Computed values

Crystal & Space group & Method & E$_f$ [eV per atom] \\
\hline
Ni$_4$Zr$_3$ & R$\bar{3}$ & DFT-r2SCAN & -0.42 \\
Pd$_3$NiK$_4$O$_8$ & C2/m & r2SCAN+U & -1.11 \\